First-principles data

At the r2SCAN ΔSCF on r2SCAN+rVV10 geometries level, a C atom (bonded to 3 H and C; C-C 1.54 Å; one of 2 alike) of intact adsorbed AlEt3 on amorphous Al2O3 with 7.2 F atoms/nm² (0.90 nm⁻² coverage) (remark: not checked against measurements; one small patch, and a learned potential made the glass; the surface is metastable, as it has a lower form; partly dissociated, with a bond stretched by over 18%; a bond of the surface opens) shows a core-level C 1s binding-energy shift (relative to C bonded to 3 H and C in gaseous AlEt3) of 0.00 eV, an initial-state part of the C 1s shift (relative to C bonded to 3 H and C in gaseous AlEt3) of 0.72 eV and a final-state (screening) part of the C 1s shift (relative to C bonded to 3 H and C in gaseous AlEt3) of -0.72 eV.
At the r2SCAN with HSE06 band edges level, a rhodium-on-zinc substitution in indium gallium zinc oxide (R3m) (dopant-favourable growth limit, (Δμ_Rh, Δμ_Zn) = (0, -1.7) eV with respect to the elements) (remark: an unsure finite-size correction; not checked against measurements) shows a formation energy with Fermi level at valence band top (charge +3) of -2.90 eV.
At the CCSD(T)//ωB97X-D3(BJ) level, dissociative ionization of gaseous YHCl2 into YHCl + Cl⁺ + 2 e⁻ by electron impact (remark: not checked against measurements) shows a thermochemical threshold energy at 0 K of 18.29 eV.
At the PBEsol level, Al lattice-matched in-plane to an Ir(111) substrate (remark: the same calculation in r2SCAN+rVV10 missed its lab check on wetting) shows an energy per atom to add monolayer 1 from the unstrained bulk metal (negative if it wets) of -0.99 eV, an energy per atom to add monolayer 2 from the unstrained bulk metal of -0.19 eV, an energy per atom to add monolayer 3 from the unstrained bulk metal of 0.12 eV, a change in surface energy from the first monolayer, against the bulk metal of -2.50 J/m², a binding energy per atom of the first monolayer against free atoms (positive if bound) of 4.80 eV and an energy per atom to bury the first monolayer under the substrate's top layer of -0.64 eV.